Computed values

- the reaction HI* + O* → OH* + I* on Ru(0001): optB88-vdW//rev-vdW-DF2 (remark: the same calculation in rev-vdW-DF2 missed its lab check) ΔE‡ from the separately adsorbed reactants 0.02 eV
- step in which adsorbed MoO2F2 and adsorbed Si react to give adsorbed MoO2F and adsorbed SiF on Mo(110): RPBE//rev-vdW-DF2 ΔE‡ from the separately adsorbed reactants 0.48 eV